Computed values

HSE06 hybrid DFT predicts that In on P's site near the interface of Al2O3 on In-terminated InP(001) (1.1 Å into the InP from interface 2, the lower cation-terminated (001) face of InP against Al2O3, at a site bonded to 4 In) (remark: one site in one model; a metastable level; includes a wider rearrangement of the stack; this method missed its lab check) has a defect transition level above the valence band of InP for charge +1 → +2, without lattice relaxation after the transition of 0.48 eV, a Franck-Condon shift in the final state of the +1 → +2 charge transition of 0.56 eV and a configuration coordinate displacement ΔQ for the +2/+1 transition of 7.5 amu^½ Å.